DFT results

[HSE06 hybrid DFT] an O vacancy with added N near the interface of Al2O3 on Ge(001), 0.4 Å into the amorphous Al2O3 from interface 1, the upper (001) face of Ge against Al2O3 (remark: one site in one model; shallow levels aren't counted): stable charge state at the Ge VBM = 0.00 e, thermodynamically stable charge state for EF at the Ge CBM = -1 e